Crystal & Space group & Case & measured & Theory & Result \\
\hline
monoclinic Na$_{2}$SnO$_{3}$ (sodium stannate) & C2/c & - & Na2SnO3 (phase not stated): formation enthalpy = -276 kcal/mol (298 K) & GGA-PBEsol & formation energy -1.78 eV atom⁻¹ \\
laitakarite (Bi$_{4}$Se$_{3}$) & R-3m & neutral Se vacancy (3-fold site), supercell of 28 atoms, under selenium-rich conditions & - & DFT-LDA & energy of formation 1.88 eV \\